formula	space group	system	functional	remark	result
monoclinic NOCl	P2_1/m	-	optB86b-vdW	-	calculated bandgap 1.64 eV
HAsO2	Pna21	-	r²SCAN+rVV10	-	incompressibility 16 GPa
Sc2CrC3	Pbam	-	r2SCAN meta-GGA	-	largest atom-resolved magnetic moment 1.04 μB; magnetisation μ0M 0.19 T; unsigned degree of spin polarisation at EF 15 %; E(lowest non-FM order) − E(FM) 5 meV per magnetic atom
tetragonal AlGaSb2	I-42d	-	r2SCAN meta-GGA	-	volume 29.1 Å^3/atom
monoclinic V2Mg2CuO8	P2_1/c	-	r2SCAN meta-GGA	the magnetic order is undecided	net spin moment 0.08 μB per atom
orthorhombic NiCaGe2	Cmcm	-	r2SCAN meta-GGA	-	pressure derivative of the highest zone-centre vibrational frequency 6.06 cm⁻¹ per GPa; −∂ln ω/∂ln V of the highest-frequency phonon at Γ 1.82; pressure coefficient of the highest-frequency Raman mode 6.06 cm⁻¹ per GPa; minimum Grüneisen parameter of zone-center modes above 50 cm⁻¹ 0.73; hydrostatic bulk modulus 83 GPa
Cr3Si-type SnMo3	-	-	r²SCAN, at 300 K with vibrations	-	vibrationally corrected r²SCAN volume at 300 K 16.63 Å^3/atom
Al4C2SeS	P3m1	(11-20) surface	r2SCAN meta-GGA	-	surface energy σ 1.06 J/m^2